Computed values

2H-vanadium diselenide in P63/mmc, No. 194 / BEEF-vdW / volume 22.4 Å³ per atom
Li4IrCu in I422 / PBEsol / density of states within about 0.2 eV of the Fermi level 0.286 states/eV per atom / elastic constant C11 38.99 GPa / elastic constant C12 43.58 GPa / elastic constant C13 26.13 GPa / elastic constant C33 170.8 GPa / elastic constant C44 21.98 GPa
cubic Co2AlSi in Fm-3m, No. 225 / LDA / volume 10.5 Å³ per atom
orthorhombic ordered Sn0.5Si0.5O2 in Cmmm, No. 65, at 5 GPa / r2SCAN (remark: without LO-TO splitting) / top optical phonon 884 cm⁻¹